| Formula | Space group | System | lab value | Functional | Remark | Result |
|---|---|---|---|---|---|---|
| CaAl₂O₄ | P2₁/m | - | CaAl2O4 (P21/c): refractive index 1.643 (at 589 nm) | r2SCAN+D4 | - | average high-frequency dielectric constant 3.083; polarization-averaged long-wavelength refractive index 1.756 |
| Sr₂CaSSe₂ | C2/c | - | - | r2SCAN meta-GGA | - | average high-frequency dielectric constant 4.679; polarization-averaged long-wavelength refractive index 2.163 |
| MgBeHg₂S₄ | I-42m | - | - | DFT (PBEsol) | doubtful | average high-frequency dielectric constant 7.088; polarization-averaged long-wavelength refractive index 2.662 |
| TeSeO₆ | Pnn2 | - | - | DFT (PBEsol) | doubtful | average high-frequency dielectric constant 4.729; polarization-averaged long-wavelength refractive index 2.175 |
| Cs₂KNaOI₂ | Immm | - | - | DFT-LDA | - | average high-frequency dielectric constant 3.283; polarization-averaged long-wavelength refractive index 1.812 |
| SnC | P4₂/mnm | - | - | DFT (PBEsol) | doubtful | average high-frequency dielectric constant 9.534; polarization-averaged long-wavelength refractive index 3.088 |
| Si3GeO8 | P2 | - | - | DFT (PBEsol) | - | average high-frequency dielectric constant 3.778; polarization-averaged long-wavelength refractive index 1.944 |
| InGa2P3 | Cmc21 | -1.2% biaxial strain in the (100) plane | - | DFT (PBEsol) | doubtful | average high-frequency dielectric constant 10.53; polarization-averaged long-wavelength refractive index 3.246 |
| Sr₃Al₂P₄ | C2/c | - | - | DFT (PBEsol) | doubtful | average high-frequency dielectric constant 8.593; polarization-averaged long-wavelength refractive index 2.931 |
| SrO | P6₃mc | - | SrO (Fm-3m): electronic permittivity 3.3 (square of refractive index); SrO (rock-salt, Fm-3m): refractive index 1.87 (at 589 nm) | DFT-LDA | - | average high-frequency dielectric constant 3.419; polarization-averaged long-wavelength refractive index 1.849; Δn (ne − no) 0.018 |
| RbCaAt₃ | P6₃/mmc | lattice parameters set to CsCaAt₃ values | - | DFT (PBEsol) | - | average high-frequency dielectric constant 3.990; polarization-averaged long-wavelength refractive index 1.998; Δn (ne − no) -0.015 |
| RbKH₂Cl₄ | I422 | - | - | r2SCAN+D4 | - | average high-frequency dielectric constant 2.451; polarization-averaged long-wavelength refractive index 1.566; Δn (ne − no) -0.120 |